monoclinic gallia, aluminum substitutional on gallium paired with a beryllium substitutional on gallium (Al_Ga–Be_Ga), charge 0, spin 1/2, on the Ga site with 4 O at a mean 1.84 Å and the Ga site with 6 O at a mean 2.00 Å, about C1 symmetry, nucleus: Ga with 6 O at 1.94 to 2.09 Å, 4.2 Å from the atom with the most spin; HSE06; ⁶⁹Ga quadrupolar coupling constant CQ 9.56 MHz; electric field gradient asymmetry parameter 0.35; spin-up minus spin-down electron count in the atom's Voronoi cell 0.000 electrons
GaN (gallium mononitride), potassium substitutional on gallium (K_Ga), charge -1, spin 1/2, about Cs symmetry, nucleus: Ga with 4 N at 1.94 to 1.98 Å, 4.95 Å from the atom with the most spin; r2SCAN on HSE06 geometries; ⁶⁹Ga quadrupolar coupling constant CQ 4.47 MHz; spin-up minus spin-down electron count in the atom's Voronoi cell 0.000 electrons